Computed values

infinite-layer LaNiO₂, Hf replacing Ni, 1 in 8 | PBEsol+DMFT | largest persistent d-electron local moment in the paramagnet 0.919 μB | largest instantaneous d-shell moment m_inst 1.099 μB
Ti₅Ru₆As, (001)-cut slab, about 13 Å thick (on the ordered crystal's own axes) | PBEsol+DMFT | largest persistent d-electron local moment in the paramagnet 0.155 μB | largest instantaneous d-shell moment m_inst 1.566 μB | mass enhancement factor 1.153